{"formula": "gaseous GeCl2I", "case": "name: dichloroiodogermyl radical", "xc": "ωB97M-V//ωB97X-D3(BJ)", "energy of the optimised cation relative to the vertically ionised molecule [eV]": -1.01, "ΔE_relax (anion, neutral geometry → anion geometry) [eV]": -0.88}
{"formula": "gaseous AlOI", "case": "name: iodooxoaluminium", "xc": "ωB97M-V//ωB97X-D3(BJ)", "energy of the optimised cation relative to the vertically ionised molecule [eV]": -0.25, "ΔE_relax (anion, neutral geometry → anion geometry) [eV]": -0.78}